{"formula": "dissociative attachment process e + TeI4 → I⁻ + TeI3 in the gas phase", "xc": "PBE0-D3(BJ)//ωB97X-D3(BJ)", "remark": "not checked against measurements", "minimum energy thermochemically required for the reaction at 0 K [eV]": -1.82}
{"formula": "the gas-phase ion-pair formation e⁻ + Sn(O)Me → SnMe⁺ + O⁻ + e⁻", "xc": "B2GP-PLYP-D3(BJ)//ωB97X-D3(BJ)", "remark": "not checked against measurements", "minimum energy thermochemically required for the reaction at 0 K [eV]": 8.84}
{"formula": "the gas-phase ion-pair formation e⁻ + ReOCl2 → ReCl2⁺ + O⁻ + e⁻", "xc": "B2GP-PLYP-D3(BJ)//ωB97X-D3(BJ)", "remark": "not checked against measurements", "minimum energy thermochemically required for the reaction at 0 K [eV]": 14.25}
{"formula": "gas-phase dissociative electron attachment e⁻ + Te(SiMe3)2 → Te(SiMe3) + SiMe3⁻", "xc": "CCSD(T)//ωB97X-D3(BJ)", "remark": "not checked against measurements", "minimum energy thermochemically required for the reaction at 0 K [eV]": 2.04}